Simulation summary

Crystal & Symmetry & Theory & Calculated band gap [eV] \\
\hline
LaMgGaGe2 & P3m1 & r2SCAN meta-GGA & 0.00 \\